The cell's unreacted Si-H bonds (2, held in place) around the step O-H* + MoO2Cl2 → O-MoO2Cl* + HCl on Si(100)-(2×1), with one OH and one H on each dimer, and every OH on the same side of the row (1.2 nm² cell) was studied in PBEsol Born charges (remark: not checked against measurements; the product may have lower forms; rough, from few k-points), where its total integrated IR intensity of their stretching bands after the step (out-of-plane polarization) equals 16 km/mol.
Within PBE0-D3(BJ) on r²SCAN+rVV10 geometries, one H2O molecule in amorphous Si2N2O (at one cell's bottleneck, in a ring of 7 Si, 5 N and 2 O atoms, centred 1.79 Å from the nearest atom of the undisturbed glass, closest contact H to O 1.42 Å) (remark: not checked against measurements; a learned potential made the glass; for the intact gas, which may also react with the glass) is found to have a permeation activation energy EP (maximum along the most favorable pathway through the glass, measured from the free gas) of 2.65 eV and an ETS − E_min for diffusion (TS: highest point of the easiest path through the glass, min: lowest-energy site) of 3.23 eV.
The hydrogen interstitial next to the hydrogen interstitial in monoclinic HfO2 (spin magnetic moments of 1 and 0 μB in charge states +1 and 0, respectively, metastable in charge state +1) was studied in HISS + one-dimensional multiphonon theory with HSE06 coupling (remark: one charge is never the lowest (negative U); one vibration describes it poorly; the host also self-traps holes; other routes probably dominate; such values missed their lab check badly, and real capture can be far faster), where its direct multiphonon hole capture cross-section at 300 K, charge state 0 equals 9.3e-18 cm².
The reaction Ru(chd)(CO)3 → Ru(chd)(CO)2* + CO* (Ru(chd)(CO)3 = tricarbonyl(1,3-cyclohexadiene)ruthenium) at a full inhibitor layer of butanethiol (bound by BuSH → C4H9S* + ½ H2; 5.7 per nm²), less one molecule per cell, on Ru (0001), bare (1.57 nm² supercell) was studied in optB88-vdW//r²SCAN+rVV10 (remark: not checked against measurements; other bonds change too; the inhibitors move aside, over an unknown barrier), where its energy change of reaction from isolated reactants to adsorbed products equals -1.03 eV.
Within ωB97M-V//ωB97X-D3(BJ), the gas-phase dissociation MoCl(PMe3)2 → Mo(PMe3)2 + Cl (remark: not checked against measurements) is found to have a bond dissociation energy at 0 K of 4.89 eV.
Within r²SCAN-D4//ωB97X-D3(BJ), the gas-phase ion-pair formation e⁻ + GeMe(NMe2) → Ge(NMe2)⁺ + CH3⁻ + e⁻ (remark: not checked against measurements) is found to have a thermochemical threshold at 0 K of 9.20 eV.
Rh(111) with adsorbed COS and no other surface species or termination layer (molecularly adsorbed at 1.01 per nm²) was studied in rev-vdW-DF2 (remark: at best metastable, as a reacted form is lower in r2SCAN+rVV10), where its min. d(S–Rh), adsorbate S to surface Rh equals 2.34 angstrom.
Within r²SCAN-D4//ωB97X-D3(BJ), the reaction GaHCl2(g) → GaCl2(g) + H(g) (remark: not checked against measurements) is found to have a bond dissociation energy at 0 K of 3.17 eV.
Within hybrid DFT (HSE06), nickel at the tungsten position in 2H-WS2 (remark: less sure for a partly filled d or f shell; a lower state may be missing; this method missed its lab check) is found to have a transition level ε(1-/0) measured from the VBM of 0.57 eV and a transition level ε(1-/0) measured down from the CBM of 1.02 eV.
EtOH adsorbed on bare anatase TiO2(101) (coverage 0.86 per nm², intact) was studied in r²SCAN+rVV10, where its net QTAIM charge of the adsorbate equals 0.06 e and its vacuum level shift ΔE_vac due to adsorption equals -0.64 eV.
the gas-phase ion-pair formation e⁻ + SiHFBr → SiHBr⁺ + F⁻ + e⁻ was studied in CCSD(T)//ωB97X-D3(BJ) (remark: not checked against measurements), where its thermochemical threshold at 0 K equals 10.75 eV.
Tetrakis(dimethylamido)hafnium adsorbed on a full inhibitor layer of pivalic acid (bound by tBuCOOH + NH2* → C5H9O2* + NH3; 3.4 per nm²) on a-Si3N4 with 4.3 NH2/nm² and 4.3 NH/nm² (1.16 nm² supercell) was studied in transition-state theory on HSE06-D3(BJ)//r²SCAN+rVV10 (remark: not checked against measurements; one patch of a glass that a learned potential made; the slab has a lower form; with estimated vibrations), where its lg(k_des/s⁻¹), molecular desorption, T = 150 °C equals 12.4.